Relaxed structures from a DFT study of these cases:
- a Si vacancy with added H near the interface of Si2N2O on Si(001)
- a Si vacancy near the interface of Si2N2O on Si(001)

They can include metastable forms and reference structures, such as a clean host or a free molecule. Learned potentials proposed many of the starting structures, and made any amorphous part.

A periodic cell (H9N50O25Si160, charge +1), relaxed in r2SCAN:
244
Lattice="11.5491 0 0 0 11.5491 0 -0.0578 0.2343 28.0609" pbc="T T T"
O 7.357 7.467 0.107
N 11.324 0.234 0.173
N 3.499 3.334 0.362
Si 9.488 3.916 0.716
Si 6.538 11.485 0.672
Si 1.379 0.336 0.893
Si 5.099 3.702 0.92
Si 5.894 7.628 0.867
Si 1.365 7.769 0.909
Si 9.699 0.103 0.984
Si 10.479 7.812 0.987
Si 2.073 4.027 1.139
Si 1.901 9.812 2.034
Si 5.817 1.814 2.101
Si 9.624 5.876 2.074
Si 5.965 9.645 2.095
Si 9.526 2.069 2.247
Si 5.589 5.71 2.188
Si 9.759 9.678 2.246
Si 1.674 2.091 2.409
Si 1.925 5.985 2.365
Si 7.65 5.821 3.442
Si 3.902 9.764 3.369
Si 3.811 1.924 3.477
Si 7.627 1.997 3.585
Si 11.474 5.78 3.592
Si 7.79 9.627 3.562
Si 0.096 9.755 3.607
Si 11.361 2.049 3.735
Si 3.83 5.934 3.687
Si 7.704 0.041 4.902
Si 3.835 0.053 4.875
Si 3.84 3.886 4.861
Si 7.678 3.945 4.89
Si 7.689 7.714 4.904
Si -0.007 7.774 4.905
Si 3.873 7.906 4.905
Si 11.518 0.083 5.003
Si 11.483 3.954 5.041
Si 5.764 0.071 6.244
Si 5.751 3.949 6.239
Si 1.932 0.08 6.283
Si 9.585 0.058 6.325
Si 1.936 3.904 6.261
Si 9.55 3.946 6.329
Si 1.932 7.795 6.258
Si 5.777 7.815 6.288
Si 9.614 7.765 6.28
Si 1.931 2.005 7.637
Si 5.771 2.021 7.594
Si 1.949 5.839 7.595
Si 5.745 5.856 7.623
Si 1.908 9.707 7.641
Si 9.595 2.005 7.658
Si 9.601 5.857 7.669
Si 5.77 9.737 7.652
Si 9.593 9.691 7.674
Si -0.002 2.011 8.992
Si 3.858 2.035 8.973
Si 7.664 2.018 9.002
Si 0.022 5.826 8.961
Si 3.832 5.841 8.995
Si 7.667 5.86 9.003
Si -0.003 9.705 9.011
Si 3.836 9.723 9.004
Si 7.67 9.723 9.035
Si 3.845 0.139 10.34
Si 0.013 7.739 10.31
Si 3.833 7.77 10.324
Si 7.66 7.777 10.349
Si 0.007 0.11 10.362
Si 7.703 0.125 10.383
Si -0.004 3.924 10.37
Si 3.822 3.922 10.382
Si 7.706 3.925 10.379
Si 9.627 7.736 11.628
Si 9.64 0.105 11.729
Si 1.951 0.198 11.737
Si 5.75 3.937 11.738
Si 5.734 7.734 11.691
Si 1.923 7.797 11.681
Si 5.738 11.639 11.733
Si 9.634 3.905 11.762
Si 1.904 3.953 11.787
Si 9.642 9.655 12.949
Si 5.971 2.024 13.038
Si 5.718 9.666 12.995
Si 1.918 9.771 12.959
Si 5.767 5.837 13.111
Si 1.915 5.916 13.098
Si 9.589 5.869 13.054
Si 9.708 1.985 13.165
Si 1.847 2.083 13.197
Si 7.69 9.524 14.21
Si 3.788 9.679 14.333
Si 0.012 9.837 14.284
Si 11.499 6.004 14.392
Si 3.853 5.816 14.475
Si 7.695 5.767 14.462
Si 7.766 1.922 14.566
Si 0.017 2.061 14.736
H 3.942 1.117 15.479
Si 7.657 11.336 15.608
Si 7.616 7.725 15.739
Si 3.778 7.795 15.735
Si -0.015 8.007 15.672
Si 7.813 3.889 15.909
Si -0.004 4.211 15.864
Si 3.834 11.286 16.021
Si 11.454 11.494 15.952
Si 3.777 4.164 16.116
Si 9.568 8.216 16.922
Si 5.889 10.607 16.955
Si 1.842 7.862 17.106
Si 5.671 8.128 17.07
Si 5.875 3.629 17.219
Si 9.372 11.115 17.178
Si 9.726 4.418 17.336
Si 1.824 11.077 17.293
Si 1.777 4.676 17.356
O 9.278 1.004 18.002
N 1.875 9.424 18.008
N 1.654 6.321 18.058
N 9.104 9.586 18.058
N 6.074 2.162 18.251
H 10.081 3.335 18.276
O 5.317 7.234 18.434
O 1.502 3.503 18.489
Si 9.767 6.58 18.487
N 1.922 0.652 18.614
N 6.284 4.662 18.613
Si 6.154 0.467 18.742
N 8.248 7.154 19.088
Si 1.722 2.202 19.426
Si 5.493 5.949 19.432
Si 8.847 1.449 19.493
Si 6.631 3.236 19.5
Si 8.291 8.846 19.491
N 4.848 11.198 19.614
Si 3.307 0.335 19.726
Si 1.097 6.559 19.719
N 11.001 7.038 19.678
Si 1.636 9.446 19.713
N 7.497 0.468 19.883
H 7.891 6.673 19.91
O 6.805 9.377 19.935
N 3.366 2.043 19.967
N 8.234 3.008 19.96
N 4.098 5.12 20.007
O 0.057 9.654 20.043
O 10.123 1.158 20.444
N 2.09 7.906 20.366
N 2.507 10.622 20.618
Si 4.11 3.397 20.675
Si 10.83 8.403 20.745
O 5.704 3.097 20.84
N 1.331 5.301 20.795
O 6.268 6.455 20.832
Si 5.503 9.997 20.763
N 0.801 2.481 20.939
N 9.21 8.782 20.958
Si 2.992 5.46 21.257
N 4.72 8.572 21.436
Si 7.486 0.329 21.603
Si 10.839 2.06 21.594
Si 8.424 3.262 21.682
O 10.036 3.489 21.779
Si 1.332 3.889 21.798
Si 3.07 8.12 21.828
N 3.05 3.864 21.887
N 6.019 11.126 21.995
H 7.682 4.437 22.117
Si 5.903 7.435 22.112
O -0.03 8.208 22.204
Si 2.413 10.772 22.293
N 8.707 10.973 22.348
N 8.032 1.767 22.489
N 3.044 6.57 22.53
Si 8.67 9.289 22.5
O 3.603 11.733 22.716
N 7.152 8.472 22.753
O 1.063 11.413 22.853
N 2.596 9.256 23.005
Si 5.122 0.321 23.223
N 10.745 1.42 23.218
Si 9.131 0.715 23.416
N 5.162 2.033 23.385
H 6.043 2.527 23.436
N 0.795 4.249 23.442
N 5.375 6.374 23.468
H 6.758 8.813 23.631
Si 11.091 8.078 23.765
Si 0.804 1.079 23.897
O 7.941 6.059 23.864
N 10.528 6.498 23.94
N 9.72 9.121 23.932
N 2.192 2.117 23.966
Si 3.769 5.965 24.003
Si 3.867 2.602 24.306
Si 11.31 5.099 24.426
N 3.485 4.309 24.45
Si 6.522 5.961 24.615
Si 1.88 3.67 24.677
Si 2.193 9.364 24.66
Si 9.203 5.943 24.824
N 5.393 11.35 24.819
N 0.873 8.224 24.862
N 8.511 11.567 24.911
N 9.864 4.352 25.017
H 1.79 10.704 24.96
H 5.213 10.403 25.124
O 6.545 4.459 25.223
Si 9.193 10.035 25.294
N 3.206 6.785 25.415
O 0.557 0.711 25.458
O 6.427 7.104 25.78
O 3.454 9.298 25.754
N 0.667 5.531 25.874
Si 1.508 6.983 25.881
N 4.121 2.072 25.974
Si 5.407 0.966 26.075
O 8.061 9.193 26.121
N 6.851 1.95 26.151
O 8.913 6.687 26.241
N 9.784 1.74 26.329
N 1.623 3.235 26.344
O 10.4 10.491 26.296
Si 8.249 0.982 26.372
Si 9.753 3.435 26.446
Si 10.968 0.478 26.548
Si 6.866 3.619 26.6
Si 7.693 7.701 26.607
Si 3.551 7.941 26.658
Si 2.937 2.432 27.148
Si 0.79 4.421 27.259
N 8.361 3.884 27.367
N 1.989 7.666 27.399
O 5.44 11.648 27.464
O 5.775 4.243 27.578
H 10.02 8.186 27.636
N 10.78 3.987 27.697
O 4.715 8.02 27.741
O 2.408 1.011 27.794
N 8.137 0.288 28.01

A periodic cell (H9N50O25Si160, charge +1), relaxed in r2SCAN:
244
Lattice="11.5491 0 0 0 11.5491 0 -0.0578 0.2343 28.0609" pbc="T T T"
O 7.359 7.466 0.113
N 11.319 0.234 0.176
N 3.494 3.333 0.363
Si 9.485 3.911 0.713
Si 6.533 11.48 0.671
Si 1.375 0.334 0.894
Si 5.095 3.698 0.916
Si 5.892 7.625 0.867
Si 1.36 7.767 0.909
Si 9.694 0.098 0.985
Si 10.474 7.806 0.985
Si 2.068 4.024 1.14
Si 1.892 9.807 2.035
Si 5.808 1.807 2.097
Si 9.615 5.87 2.068
Si 5.956 9.641 2.091
Si 9.518 2.063 2.244
Si 5.578 5.704 2.181
Si 9.751 9.671 2.243
Si 1.666 2.087 2.41
Si 1.915 5.981 2.364
Si 7.637 5.809 3.431
Si 3.893 9.755 3.367
Si 3.802 1.915 3.475
Si 7.616 1.988 3.58
Si 11.463 5.771 3.586
Si 7.779 9.616 3.556
Si 0.085 9.745 3.606
Si 11.351 2.04 3.733
Si 3.821 5.925 3.683
Si 3.822 0.042 4.871
Si 3.826 3.877 4.857
Si 7.663 3.936 4.881
Si 7.67 7.699 4.889
Si 11.525 7.76 4.902
Si 3.86 7.895 4.901
Si 7.69 11.578 4.893
Si 11.503 0.072 5
Si 11.468 3.945 5.037
Si 5.751 0.056 6.238
Si 5.738 3.938 6.233
Si 1.918 0.066 6.278
Si 1.92 3.893 6.255
Si 9.531 3.936 6.319
Si 9.587 7.745 6.268
Si 1.917 7.781 6.252
Si 5.764 7.8 6.281
Si 9.566 11.592 6.316
Si 1.909 1.992 7.629
Si 5.754 2.007 7.584
Si 9.573 1.994 7.642
Si 1.932 5.826 7.592
Si 5.729 5.841 7.619
Si 1.89 9.692 7.634
Si 5.757 9.719 7.644
Si 9.578 5.843 7.664
Si 9.567 9.667 7.653
Si 3.84 2.02 8.961
Si 7.644 2.006 8.992
Si 11.516 1.998 8.973
Si -0.003 5.814 8.95
Si 3.818 5.824 8.991
Si 7.645 5.844 9.005
Si 3.824 9.7 8.994
Si 7.654 9.703 9.029
Si 11.513 9.674 8.985
Si 3.816 0.119 10.32
Si 11.523 3.914 10.348
Si 0.005 7.722 10.307
Si 3.821 7.751 10.322
Si 11.508 11.622 10.313
Si 7.69 0.113 10.37
Si 3.796 3.902 10.376
Si 7.684 3.902 10.384
Si 7.649 7.76 10.352
Si 9.62 7.724 11.627
Si 1.881 0.14 11.657
Si 5.715 3.923 11.748
Si 5.721 7.712 11.694
Si 1.917 7.765 11.686
Si 5.717 11.613 11.711
Si 9.62 11.645 11.721
Si 1.861 3.931 11.753
Si 9.618 3.894 11.756
Si 9.638 9.647 12.943
Si 1.903 9.752 12.942
Si 6.051 1.987 12.995
Si 5.719 9.651 12.986
Si 1.828 2.002 13.114
Si 5.754 5.821 13.126
Si 1.909 5.876 13.1
Si 9.586 5.859 13.055
Si 9.71 1.979 13.165
H 3.143 1.995 13.82
Si 7.688 9.526 14.208
Si 3.783 9.738 14.311
Si 0.008 9.83 14.282
Si 11.497 5.992 14.395
Si 3.837 5.796 14.492
Si 7.692 5.768 14.466
Si 7.789 1.925 14.57
Si 0.02 2.05 14.703
Si 7.683 11.34 15.604
Si 7.623 7.732 15.74
Si 3.78 7.823 15.744
Si -0.013 8.002 15.668
Si 7.828 3.899 15.919
Si 0.034 4.2 15.864
Si 11.46 11.501 15.938
Si 3.854 11.3 16.016
Si 3.834 4.186 16.208
Si 9.575 8.219 16.925
Si 5.911 10.644 16.956
Si 1.84 7.884 17.109
Si 5.68 8.142 17.082
Si 9.39 11.12 17.184
Si 5.91 3.678 17.26
Si 9.757 4.419 17.331
Si 1.813 11.107 17.294
Si 1.806 4.693 17.373
O 9.295 1.007 18.012
N 1.874 9.451 18.007
N 1.66 6.344 18.062
N 9.114 9.591 18.06
N 6.097 2.196 18.276
H 10.086 3.34 18.284
O 5.332 7.248 18.443
O 1.502 3.526 18.505
Si 9.778 6.584 18.489
N 1.924 0.669 18.619
N 6.344 4.693 18.655
Si 6.166 0.5 18.753
N 8.261 7.161 19.091
Si 1.733 2.221 19.432
Si 8.866 1.455 19.504
Si 6.661 3.258 19.53
Si 5.519 5.968 19.451
Si 8.3 8.853 19.494
N 4.859 11.218 19.615
Si 3.317 0.35 19.727
Si 1.107 6.575 19.723
N 11.009 7.048 19.682
Si 1.642 9.464 19.718
N 7.51 0.479 19.891
H 7.908 6.681 19.915
O 6.814 9.389 19.933
N 3.38 2.059 19.965
N 8.262 3.013 19.982
N 4.121 5.133 20.012
O 0.062 9.665 20.047
N 2.099 7.924 20.368
O 10.142 1.161 20.454
N 2.515 10.639 20.619
Si 4.128 3.409 20.68
Si 10.835 8.412 20.749
N 1.346 5.315 20.795
O 6.285 6.48 20.849
Si 5.514 10.011 20.763
N 0.816 2.491 20.946
O 5.72 3.111 20.86
N 9.215 8.789 20.962
Si 3.007 5.472 21.257
N 4.728 8.589 21.441
Si 7.5 0.34 21.61
Si 10.857 2.064 21.605
Si 8.447 3.269 21.701
O 10.059 3.495 21.797
Si 1.344 3.903 21.8
Si 3.079 8.133 21.83
N 3.062 3.877 21.888
N 6.031 11.138 21.997
H 7.705 4.445 22.132
Si 5.91 7.455 22.127
O -0.023 8.213 22.206
Si 2.423 10.784 22.295
N 8.721 10.981 22.351
N 8.046 1.775 22.503
N 3.054 6.582 22.53
Si 8.678 9.299 22.505
O 3.614 0.198 22.708
N 7.158 8.491 22.766
O 1.073 11.421 22.859
N 2.603 9.268 23.007
Si 5.131 0.33 23.224
N 10.757 1.424 23.228
Si 9.142 0.718 23.425
N 5.172 2.041 23.394
H 6.053 2.536 23.444
N 0.806 4.262 23.445
N 5.379 6.388 23.476
H 6.765 8.842 23.64
Si 11.096 8.081 23.766
Si 0.815 1.085 23.906
O 7.943 6.067 23.868
N 10.531 6.502 23.94
N 9.727 9.125 23.934
N 2.2 2.124 23.968
Si 3.773 5.974 24.006
Si 3.875 2.609 24.311
Si 11.314 5.104 24.428
N 3.493 4.316 24.453
Si 6.525 5.965 24.62
Si 1.888 3.677 24.678
Si 2.196 9.369 24.662
Si 9.207 5.945 24.825
N 5.39 11.351 24.818
N 0.878 8.226 24.861
N 8.513 11.565 24.914
N 9.868 4.353 25.014
H 1.79 10.708 24.967
H 5.202 10.404 25.122
O 6.547 4.459 25.221
Si 9.197 10.034 25.298
N 3.206 6.789 25.418
O 0.565 0.716 25.467
O 6.431 7.102 25.79
O 3.456 9.302 25.755
N 0.664 5.537 25.88
Si 1.509 6.987 25.883
N 4.121 2.074 25.978
Si 5.405 0.966 26.076
N 6.85 1.948 26.15
O 8.068 9.191 26.125
O 8.917 6.684 26.245
N 9.784 1.739 26.327
N 1.624 3.24 26.343
O 10.406 10.492 26.297
Si 8.247 0.98 26.373
Si 9.753 3.434 26.443
Si 10.97 0.48 26.551
Si 6.865 3.618 26.597
Si 7.698 7.7 26.613
Si 3.55 7.945 26.66
Si 2.933 2.432 27.149
Si 0.787 4.423 27.26
N 8.359 3.882 27.362
N 1.989 7.671 27.401
O 5.437 11.644 27.462
O 5.772 4.238 27.574
H 10.02 8.183 27.633
N 10.778 3.983 27.696
O 4.716 8.021 27.739
O 2.402 1.011 27.794
N 8.133 0.285 28.009

A periodic cell (H9N50O25Si160, charge +1), relaxed in r2SCAN:
244
Lattice="11.5491 0 0 0 11.5491 0 -0.0578 0.2343 28.0609" pbc="T T T"
O 7.357 7.465 0.106
N 11.323 0.231 0.173
N 3.497 3.326 0.364
Si 9.489 3.91 0.714
Si 6.536 11.478 0.669
Si 1.379 0.329 0.89
Si 5.098 3.694 0.919
Si 5.893 7.62 0.866
Si 1.365 7.762 0.91
Si 9.698 0.094 0.984
Si 10.478 7.799 0.988
Si 2.072 4.017 1.142
Si 1.898 9.801 2.036
Si 5.813 1.801 2.099
Si 9.622 5.862 2.075
Si 5.963 9.634 2.095
Si 9.524 2.057 2.244
Si 5.586 5.698 2.184
Si 9.756 9.665 2.244
Si 1.672 2.078 2.41
Si 1.924 5.973 2.364
Si 7.645 5.796 3.439
Si 3.899 9.743 3.371
Si 3.808 1.901 3.477
Si 7.624 1.974 3.582
Si 11.473 5.757 3.589
Si 7.788 9.602 3.563
Si 0.092 9.733 3.609
Si 11.358 2.026 3.735
Si 3.828 5.912 3.687
Si 3.836 3.862 4.861
Si 7.673 3.919 4.887
Si 7.684 7.683 4.902
Si 11.536 7.745 4.904
Si 3.869 7.88 4.907
Si 3.832 11.578 4.876
Si 7.7 11.565 4.901
Si 11.512 0.059 5.004
Si 11.479 3.93 5.04
Si 5.747 3.918 6.239
Si 5.761 11.589 6.246
Si 1.93 3.873 6.259
Si 9.544 3.913 6.326
Si 9.607 7.72 6.281
Si 1.925 7.761 6.258
Si 5.773 7.78 6.287
Si 1.927 11.598 6.283
Si 9.58 11.573 6.325
Si 1.927 1.973 7.636
Si 5.768 1.989 7.596
Si 1.943 5.803 7.598
Si 5.741 5.82 7.626
Si 1.901 9.672 7.639
Si 5.769 9.699 7.649
Si 9.584 1.973 7.657
Si 9.589 5.811 7.68
Si 9.578 9.645 7.662
Si -0.011 1.976 8.986
Si 3.853 1.997 8.974
Si 7.66 1.984 9.008
Si 0.017 5.776 8.967
Si 3.828 5.796 8.997
Si 7.653 5.805 9.019
Si 3.834 9.676 8.997
Si 7.668 9.681 9.033
Si 11.529 9.652 8.997
Si 3.852 0.089 10.326
Si 0.004 7.692 10.31
Si 3.831 7.724 10.323
Si 7.653 7.731 10.348
Si 11.514 11.607 10.332
Si -0.007 3.871 10.385
Si 3.831 3.879 10.392
Si 7.665 3.873 10.412
Si 7.687 11.629 10.375
Si 9.618 7.703 11.631
Si 1.922 0.099 11.671
Si 1.917 7.722 11.676
Si 5.729 7.669 11.694
Si 5.746 11.613 11.726
Si 9.62 11.632 11.727
Si 5.722 3.835 11.799
Si 1.921 3.889 11.802
Si 9.619 3.881 11.763
Si 9.631 9.632 12.941
Si 1.895 9.701 12.937
Si 5.721 9.622 12.956
Si 1.791 1.934 13.127
Si 5.746 5.772 13.124
Si 9.579 5.846 13.067
Si 1.918 5.854 13.121
Si 5.758 1.91 13.174
Si 9.677 1.972 13.165
Si 7.676 9.517 14.2
Si 3.784 9.669 14.283
Si 0 9.819 14.275
Si 11.494 5.986 14.399
Si 7.72 1.918 14.541
Si 3.842 5.812 14.512
Si 7.678 5.753 14.476
Si 0.013 2.044 14.735
H 3.343 2.883 15.636
Si 7.692 11.346 15.584
Si 7.614 7.733 15.733
Si 3.772 7.815 15.726
Si -0.021 8.001 15.673
Si 7.819 3.874 15.917
Si 0.031 4.208 15.881
Si 3.843 11.302 15.903
Si 11.442 11.488 15.936
Si 3.776 4.179 16.237
Si 9.562 8.216 16.922
Si 5.898 10.689 16.908
Si 1.841 7.907 17.102
Si 5.659 8.165 17.064
Si 9.377 11.116 17.181
Si 5.897 3.681 17.254
Si 9.744 4.411 17.338
Si 1.81 11.139 17.27
Si 1.797 4.735 17.404
O 9.288 1.006 18.004
N 1.9 9.486 17.989
N 1.656 6.379 18.073
N 9.102 9.589 18.056
N 6.082 2.205 18.276
H 10.093 3.34 18.294
O 5.315 7.257 18.421
O 1.489 3.551 18.519
Si 9.768 6.586 18.491
N 1.935 0.696 18.595
N 6.324 4.705 18.641
Si 6.157 0.511 18.74
N 8.25 7.163 19.095
Si 1.729 2.239 19.431
Si 5.506 5.983 19.438
Si 8.858 1.464 19.493
Si 6.651 3.273 19.522
Si 8.29 8.857 19.488
N 4.852 11.225 19.6
Si 3.315 0.368 19.717
Si 1.095 6.599 19.73
N 10.996 7.061 19.683
Si 1.643 9.487 19.703
N 7.503 0.485 19.879
H 7.901 6.685 19.921
O 6.802 9.396 19.919
N 3.376 2.074 19.964
N 8.251 3.022 19.972
N 4.107 5.149 20.003
O 0.058 9.676 20.019
O 10.135 1.175 20.446
N 2.092 7.948 20.364
N 2.503 10.666 20.611
Si 4.121 3.428 20.676
Si 10.828 8.432 20.739
N 1.336 5.335 20.797
O 6.271 6.493 20.837
Si 5.506 10.023 20.752
N 0.811 2.503 20.945
O 5.714 3.134 20.856
N 9.208 8.807 20.954
Si 2.998 5.488 21.252
N 4.721 8.602 21.433
Si 7.494 0.349 21.6
Si 10.849 2.076 21.599
Si 8.439 3.279 21.691
O 10.05 3.507 21.788
Si 1.337 3.917 21.798
Si 3.072 8.149 21.827
N 3.055 3.893 21.882
N 6.023 11.15 21.985
H 7.697 4.456 22.121
Si 5.901 7.465 22.118
O -0.03 8.239 22.198
Si 2.417 10.801 22.29
N 8.712 10.992 22.347
N 8.039 1.785 22.493
N 3.05 6.598 22.526
Si 8.671 9.309 22.5
O 3.609 0.211 22.706
N 7.152 8.498 22.757
O 1.066 11.434 22.855
N 2.599 9.284 23.002
Si 5.128 0.341 23.218
N 10.749 1.436 23.222
Si 9.135 0.729 23.42
N 5.168 2.052 23.386
H 6.048 2.546 23.441
N 0.802 4.271 23.442
N 5.376 6.394 23.467
H 6.763 8.84 23.638
Si 11.093 8.093 23.759
Si 0.808 1.098 23.901
O 7.94 6.072 23.859
N 10.531 6.511 23.934
N 9.72 9.133 23.929
N 2.196 2.136 23.964
Si 3.771 5.984 24
Si 3.87 2.616 24.307
N 3.491 4.325 24.449
Si 11.312 5.113 24.426
Si 6.523 5.974 24.613
Si 1.885 3.689 24.678
Si 2.194 9.38 24.659
Si 9.204 5.954 24.816
N 5.394 11.361 24.81
N 0.876 8.234 24.854
N 8.511 11.576 24.911
N 9.866 4.363 25.011
H 1.785 10.717 24.966
H 5.219 10.411 25.111
O 6.547 4.471 25.223
Si 9.194 10.044 25.294
N 3.205 6.799 25.412
O 0.561 0.727 25.462
O 6.429 7.118 25.777
O 3.454 9.31 25.754
N 0.668 5.541 25.875
Si 1.508 6.994 25.878
N 4.121 2.078 25.973
Si 5.408 0.971 26.072
N 6.851 1.956 26.149
O 8.067 9.202 26.125
O 8.914 6.695 26.235
N 9.784 1.747 26.328
N 1.627 3.245 26.342
O 10.406 10.499 26.289
Si 8.249 0.988 26.374
Si 9.753 3.443 26.441
Si 10.97 0.486 26.548
Si 6.866 3.626 26.597
Si 7.696 7.709 26.607
Si 3.549 7.951 26.657
Si 2.934 2.431 27.147
Si 0.791 4.426 27.26
N 8.361 3.89 27.363
N 1.987 7.675 27.397
O 5.442 11.646 27.456
O 5.771 4.239 27.576
H 10.024 8.173 27.636
N 10.78 3.99 27.693
O 4.714 8.018 27.739
O 2.402 1.009 27.787
N 8.137 0.286 28.006

A periodic cell (H9N50O25Si160, charge -2, net moment 1 μB), relaxed in r2SCAN:
244
Lattice="11.5491 0 0 0 11.5491 0 -0.0578 0.2343 28.0609" pbc="T T T"
O 7.355 7.476 0.105
N 11.326 0.235 0.168
N 3.501 3.336 0.356
Si 9.495 3.912 0.724
Si 6.535 11.489 0.676
Si 1.382 0.336 0.894
Si 5.1 3.7 0.925
Si 5.89 7.63 0.869
Si 1.366 7.769 0.913
Si 9.7 0.101 0.986
Si 10.48 7.808 0.993
Si 2.075 4.024 1.141
Si 1.901 9.812 2.037
Si 5.816 1.813 2.109
Si 9.625 5.87 2.079
Si 5.96 9.648 2.096
Si 5.585 5.709 2.188
Si 9.758 9.677 2.248
Si 9.527 2.064 2.253
Si 1.673 2.088 2.414
Si 1.925 5.98 2.367
Si 7.646 5.813 3.444
Si 3.899 9.761 3.38
Si 3.809 1.921 3.49
Si 7.627 1.992 3.594
Si 11.476 5.775 3.598
Si 7.786 9.622 3.565
Si 0.095 9.753 3.612
Si 11.362 2.045 3.745
Si 3.828 5.93 3.694
Si 3.832 0.047 4.889
Si 3.836 3.885 4.876
Si 7.676 3.941 4.901
Si 7.684 7.706 4.903
Si 11.537 7.77 4.909
Si 3.87 7.9 4.917
Si 7.701 11.582 4.912
Si 11.514 0.077 5.015
Si 11.478 3.95 5.053
Si 1.927 0.072 6.3
Si 5.763 0.062 6.261
Si 1.93 3.897 6.277
Si 5.749 3.941 6.255
Si 9.545 3.941 6.345
Si 1.924 7.788 6.269
Si 5.778 7.805 6.296
Si 9.606 7.755 6.281
Si 9.58 11.597 6.338
Si 5.767 2.011 7.615
Si 1.941 5.835 7.614
Si 5.744 5.85 7.639
Si 1.928 1.997 7.657
Si 9.585 1.996 7.673
Si 9.591 5.86 7.682
Si 1.9 9.695 7.657
Si 5.772 9.721 7.666
Si 9.579 9.669 7.679
Si -0.014 2.001 9.003
Si 3.854 2.022 9
Si 7.663 2.007 9.024
Si 0.008 5.813 8.98
Si 3.829 5.823 9.011
Si 7.662 5.843 9.029
Si 3.836 9.71 9.015
Si 11.527 9.692 9.021
Si 7.669 9.722 9.059
Si 0.015 7.729 10.333
Si 3.832 7.755 10.339
Si -0.003 0.088 10.369
Si 3.849 0.111 10.359
Si 7.664 0.114 10.418
Si 0.004 3.912 10.39
Si 3.828 3.917 10.409
Si 7.667 3.913 10.414
Si 7.644 7.768 10.373
Si 9.62 7.732 11.648
Si 9.626 0.117 11.735
Si 1.932 0.191 11.721
Si 5.719 7.728 11.733
Si 1.93 7.776 11.714
Si 5.731 0.143 11.778
Si 5.744 3.835 11.788
Si 1.9 3.87 11.8
Si 9.624 3.88 11.764
Si 5.672 9.69 13.007
Si 9.631 9.664 12.958
Si 1.95 9.771 12.971
Si 5.744 5.784 13.104
Si 9.586 5.848 13.059
Si 1.926 5.857 13.096
Si 2.13 2.003 13.242
Si 9.681 1.983 13.212
Si 5.521 1.991 13.257
Si 7.663 9.547 14.208
Si 0.022 9.843 14.271
Si 11.509 5.989 14.391
Si 3.781 9.784 14.425
Si 7.65 1.917 14.467
Si 3.845 5.816 14.506
Si 7.678 5.763 14.46
Si 0.101 2.037 14.643
H 3.359 2.841 15.638
Si 7.627 11.369 15.605
Si 7.599 7.734 15.724
Si 3.783 7.822 15.702
Si -0.004 8.009 15.656
Si 0.043 4.176 15.844
Si 7.811 3.856 15.874
Si 11.492 11.512 15.936
Si 3.839 11.634 15.868
Si 3.777 4.16 16.203
Si 9.566 8.226 16.892
Si 5.775 10.668 16.87
Si 1.865 7.886 17.089
Si 5.657 8.167 17.062
Si 9.38 11.13 17.133
Si 5.897 3.669 17.226
Si 1.923 11.098 17.21
Si 9.745 4.41 17.288
Si 1.798 4.706 17.373
O 9.303 1.009 18.001
N 1.901 9.438 18
N 9.113 9.597 18.045
N 1.658 6.347 18.066
N 6.088 2.189 18.268
H 10.07 3.361 18.28
Si 9.769 6.585 18.448
O 5.317 7.251 18.44
O 1.494 3.529 18.516
N 1.941 0.657 18.6
N 6.322 4.686 18.639
Si 6.157 0.475 18.688
N 8.26 7.161 19.086
Si 1.735 2.202 19.4
Si 5.511 5.969 19.422
Si 8.852 1.449 19.477
Si 6.643 3.252 19.506
Si 8.298 8.858 19.457
N 4.861 11.217 19.612
Si 3.318 0.346 19.695
Si 1.096 6.581 19.702
N 10.999 7.053 19.669
Si 1.647 9.468 19.686
N 7.5 0.47 19.87
H 7.922 6.683 19.916
O 6.816 9.38 19.947
N 3.373 2.053 19.975
N 8.244 3.006 19.973
N 4.112 5.137 20.009
O 0.073 9.676 20.056
N 2.09 7.926 20.368
O 10.118 1.164 20.456
N 2.525 10.636 20.613
Si 4.117 3.414 20.662
Si 10.834 8.416 20.723
Si 5.507 10.016 20.738
N 1.332 5.326 20.796
O 6.271 6.471 20.842
N 0.808 2.488 20.94
O 5.711 3.119 20.854
N 9.215 8.799 20.943
Si 2.995 5.477 21.244
N 4.723 8.595 21.442
Si 7.49 0.338 21.581
Si 10.848 2.069 21.587
Si 8.432 3.264 21.678
O 10.043 3.495 21.797
Si 1.337 3.905 21.776
Si 3.07 8.135 21.812
N 3.053 3.881 21.881
N 6.027 11.133 21.993
H 7.695 4.437 22.126
Si 5.905 7.457 22.103
O -0.036 8.207 22.195
Si 2.42 10.781 22.279
N 8.706 10.982 22.346
N 8.03 1.774 22.494
N 3.05 6.585 22.525
Si 8.674 9.298 22.479
N 7.163 8.477 22.759
O 3.607 11.724 22.755
O 1.071 11.42 22.853
N 2.587 9.263 22.998
Si 5.136 0.319 23.22
N 10.748 1.424 23.218
Si 9.129 0.722 23.407
N 5.171 2.031 23.392
H 6.043 2.541 23.381
N 0.803 4.263 23.441
N 5.377 6.391 23.472
H 6.774 8.823 23.636
Si 11.091 8.082 23.75
Si 0.806 1.087 23.889
O 7.944 6.063 23.869
N 10.53 6.502 23.943
N 9.723 9.128 23.923
N 2.197 2.122 23.965
Si 3.771 5.976 23.991
Si 3.872 2.607 24.297
N 3.495 4.315 24.447
Si 11.315 5.104 24.426
Si 6.522 5.971 24.613
Si 2.19 9.367 24.648
Si 1.888 3.676 24.665
Si 9.207 5.945 24.825
N 5.411 11.353 24.821
N 0.872 8.224 24.854
N 8.516 11.572 24.91
N 9.869 4.356 25.019
H 1.776 10.699 24.969
H 5.212 10.41 25.128
O 6.547 4.471 25.229
Si 9.199 10.04 25.283
N 3.203 6.785 25.414
O 0.56 0.722 25.456
O 3.455 9.3 25.743
O 6.434 7.113 25.782
N 0.658 5.544 25.884
Si 1.506 6.99 25.879
N 4.122 2.076 25.969
Si 5.413 0.975 26.07
N 6.857 1.958 26.148
O 8.073 9.197 26.118
O 8.915 6.689 26.244
N 9.786 1.743 26.328
N 1.628 3.248 26.336
O 10.408 10.495 26.286
Si 8.251 0.983 26.371
Si 9.757 3.437 26.448
Si 10.972 0.483 26.545
Si 6.871 3.625 26.601
Si 7.699 7.708 26.608
Si 3.548 7.945 26.652
Si 2.938 2.438 27.143
Si 0.793 4.426 27.26
N 8.365 3.888 27.367
N 1.988 7.676 27.396
O 5.441 11.66 27.461
O 5.777 4.239 27.579
H 10.025 8.184 27.639
N 10.785 3.983 27.697
O 4.715 8.023 27.732
O 2.403 1.018 27.785
N 8.137 0.29 28.005
